DFT results

1. the gas-phase reaction TaF5 + H2S → TaF4(SH) + HF: transition-state theory on ωB97M-V//PBE0-D3(BJ) (remark: not checked against measurements; the saddle lies below the separated products; the barrier from the reactants' complex may be much higher) log10(k$_{obs}$/s⁻¹) under pseudo-first-order conditions, 100 Pa co-reactant, 200 °C -1.6, log10(k$_{obs}$/s⁻¹) under pseudo-first-order conditions, 100 Pa co-reactant, 300 °C -0.9, log10(k$_{obs}$/s⁻¹) under pseudo-first-order conditions, 100 Pa co-reactant, 400 °C -0.3